Simulation summary

Task: estimate the r2SCAN + SOC result for orthorhombic GeRuS in Pmn2_1.
Answer: valence spin splitting 63 meV and conduction spin splitting 51 meV

Q: What does r2SCAN+rVV10 give for orthorhombic FrLuZnTe3 in Cmcm?
A: The formation energy is -1.23 eV per atom.

Q: What does r2SCAN meta-GGA give for orthorhombic Ni14CuSn in Amm2?
A: The mean Bader basin volume (Ni) is 11.0 Å³, the mean Bader basin volume (Cu) is 10.9 Å³ and the mean Bader basin volume (Sn) is 14.0 Å³.

Q: What does r2SCAN meta-GGA give for orthorhombic Sc5Ni2 in Ibam?
A: The colour CIELAB (L*) is 75, the colour CIELAB (a*) is 2, the colour CIELAB (b*) is 0.00 and the colour CIELAB (C*) is 2.